* amorphous As2Se3, one HF molecule, at one cell's lowest site, centred 2.92 Å from the nearest atom of the undisturbed glass, closest contact H to Se 2.23 Å, at rest: r2SCAN+rVV10 (remark: a learned potential made the glass) rigid-host harmonic ω_max of the guest 3350 cm-1, 2nd highest harmonic frequency of the guest (host atoms fixed) 590 cm-1, harmonic vibrational frequency of the guest's 3rd highest mode with the glass atoms frozen 560 cm-1, 4th highest guest harmonic frequency in the frozen-host approximation 170 cm-1, 5th highest guest harmonic frequency in the frozen-host approximation 80 cm-1, 6th highest guest harmonic frequency in the frozen-host approximation 50 cm-1
* gaseous In(PH2)Cl2: ωB97X-D3(BJ) total dipole moment 3.06 D
* bare Ir(111), C atom (bonded to H, 2 C and Ru; C-C 1.50 Å, C-Ru 2.16 Å) of intact adsorbed RuCp2, coverage 0.98 per nm²: PBEsol ΔSCF on r2SCAN+rVV10 geometries (remark: its lab check passed, but had no case like this; partly dissociated, with a bond stretched by over 18%; at best metastable, as a reacted form is lower) BE(C 1s) relative to the Fermi edge with single-line experimental calibration 283.71 eV
* bare W(110), Br atom (in Br2Ti; bonded to Ti, and to W of the surface; one of 2 alike) of reacted TiBr4 (split into Br2Ti (on W) and 2 × Br (on W)), coverage 0.88 per nm²: r2SCAN ΔSCF on r2SCAN+rVV10 geometries (remark: not checked against measurements; other products may be lower) Br 3d5/2 binding energy shift relative to Br bonded to Ti in gas-phase TiBr₄ (work function of the adsorbate-free surface added) -1.81 eV, Br 3d5/2 BE shift, initial-state part (adsorbate-free surface WF added, reference: Br bonded to Ti in gas-phase TiBr₄) 0.36 eV, Br 3d5/2 BE shift due to final-state effects, referenced to Br bound to Ti in TiBr₄ vapor (WF of the adsorbate-free surface added to the BE) -2.17 eV
* (101) surface of α-cristobalite SiO₂ with 4.9 Q³ silanols/nm², band of the bend of OH bonded to Si (mixed with the Si-O stretch of OH bonded to Si; motion of the slab's own bonds; 2 modes per cell) at the reacting site before the step O-H* + SiMe3(OMe) → O-SiMe2(OMe)* + CH4, simulation cell of 1.6 nm²: rev-vdW-DF2 (remark: not checked against measurements) surface-normal component of the infrared intensity per cell 16 km/mol
* ordered Hf₀.₅Zr₀.₅O₂ (Pc, monoclinic), defect pair of a tantalum substitutional on hafnium and the oxygen self-interstitial, ordered alloy, lowest-energy configuration for each charge state: HSE06 (remark: the supercell may bias an open shell's anisotropy; it may have changed its form; not checked against measurements) defect level E(-1/-2) − E_v, (001) biaxial strain of -2% 5.084 eV
* hydroxylated monoclinic ZrO₂ (1̄11) facet with 4.5 μ-OH groups per nm², Si atom (in ClH2Si; bonded to 2 H and Cl, and to 2 O of the surface) of the adsorbed product of the step O-H* + SiH2Cl2 → O-SiH2Cl* + HCl, areal coverage of 0.75 per square nanometer: PBEsol ΔSCF on r2SCAN+rVV10 geometries (remark: its lab check passed, but had no case like this; the product may have lower forms) BE(Si 2p3/2) relative to E_vac of the surface prior to adsorption (single-line experimental calibration) 106.03 eV
* Ga7AlAs8 (F-43m), Na on Al's site, an ordered alloy: DD-RSH-CAM nearest-neighbour distance d_NN of Na (neighbour: As), charge 0 2.65 angstrom, magnitude of the Na displacement from its lattice site for defect charge 0 0.45 angstrom, nearest-neighbour distance d_NN of Na (neighbour: As), charge -1 2.61 angstrom, magnitude of the Na displacement from its lattice site for defect charge -1 0.46 angstrom, nearest-neighbour distance d_NN of Na (neighbour: As), charge -2 2.57 angstrom, magnitude of the Na displacement from its lattice site for defect charge -2 0.05 angstrom